{"compound": "uncovered (111) face of aluminum", "system": "surface Al atom (bonded to 9 Al, and to W of the adsorbate; 0.2 Å above the adsorbate-free surface's top heavy atom) beside the adsorbed product of the step W(CO)5* → W(CO)4* + CO* (earlier: W(CO)6 dissociates at its bond to CO), coverage 0.91 × 10¹⁴ cm⁻²", "method": "PBEsol ΔSCF on r²SCAN+rVV10 geometries", "remark": "its lab check passed, but had no case like this; the product may have lower forms", "core-level Al 2p3/2 binding energy (from the Fermi level, calibrated to one measured line) [eV]": 72.81, "core-level Al 2p3/2 binding-energy shift (relative to the substrate's own line) [eV]": 0.17}
{"compound": "bare AlN(10-10)", "system": "surface Al atom (bonded to 3 N, and to Si of the adsorbate; 0.1 Å above the adsorbate-free surface's top heavy atom) beside the adsorbed product of the step Si2Cl6 → SiCl3* + SiCl3* (SiCl3 = trichlorosilyl), coverage 1.08 per nm²", "method": "r²SCAN ΔSCF on r²SCAN+rVV10 geometries", "remark": "its lab check passed, but had no case like this; its calibration, in a metal, may not carry over; the product may have lower forms", "core-level Al 2p3/2 binding energy (from the vacuum level of the adsorbate-free surface, calibrated to one measured line) [eV]": 78.79}
{"compound": "pristine surface of amorphous Al2O3", "system": "surface Al atom (bonded to 3 O, and to F of the adsorbate; 0.2 Å below the adsorbate-free surface's top heavy atom) beside intact adsorbed WF6, coverage 0.90 × 10¹⁴ cm⁻²", "method": "HSE06 ΔSCF on r²SCAN+rVV10 geometries", "remark": "its lab check passed, but had no case like this; one small patch, and a learned potential made the glass; partly dissociated, with a bond stretched by over 18%; its calibration, in a metal, may not carry over; at best metastable, as a reacted form is lower", "core-level Al 2p3/2 binding energy (from the vacuum level of the adsorbate-free surface, calibrated to one measured line) [eV]": 80.44}